First-principles data

Task: estimate the PBEsol result for a (110) film of Ti3TaNb (about 10 Å thick (on the ordered crystal's own axes), with Hf for the outermost Nb).
Answer: work function 3.55 eV

Task: estimate the r2SCAN result for the (001) surface of BaIrP (space group Cmce) (3.8 Å film).
Answer: ionization potential 4.50 eV

Task: estimate the HSEsol result for Ca2Cu2Ga (space group C2/c).
Answer: density of states within about 0.2 eV of the Fermi level 0.459 states/eV per atom

Task: estimate the PET-OMat-S (machine-learned potential) result for C incorporated on the S sublattice in kesterite Cu2ZnSnS4 (1/16 substitution).
Answer: substitution energy 3.97 eV

Task: estimate the PBEsol+SOC result for the Nd2O2S(11-20) surface (space group P-3m1) (3.9 Å thick film).
Answer: surface energy 0.92 J/m²

Task: estimate the r2SCAN result for PdAuSn6Sb2 (space group C2).
Answer: lattice constant a 12.02 Å, lattice constant b 6.425 Å, lattice constant c 6.596 Å, density 8.295 g/cm³, mean distance to the nearest neighbour 2.782 Å and β of the conventional cell 98.36 °

Q: What does MS-PBEl give for Hf2Ti3Nb3C4 (space group P3m1)?
A: The density of states within about 0.4 eV of the Fermi level is 0.658 states/eV per atom.

Q: What does revTPSS give for SrPd (space group P21/m)?
A: The calculated band gap is 0.00 eV.

Task: estimate the LDA result for the Pd3AuSb8(0001) surface (space group R-3) (3.8 Å thick film).
Answer: calculated band gap 0.00 eV

Q: What does r2SCAN give for a neutral vacancy on the Mg sublattice (next to 1 Hf, 5 Mg and 8 Ni) in Mg3HfNi4 (space group P4/mmm) (32-site supercell)?
A: The density of states within about 0.4 eV of the Fermi level is 0.587 states/eV per atom.

Q: What does PBEsol give for La2CoSiGe (space group Cm)?
A: The volume is 21.9 Å³ per atom.

Task: estimate the LDA result for a neutral vacancy on the P sublattice (site 1 of 8) in ordered Ga0.875Al0.125P (space group R3m) (48-site supercell) (remark: doubtful).
Answer: calculated widest gap near the Fermi level 0.579 eV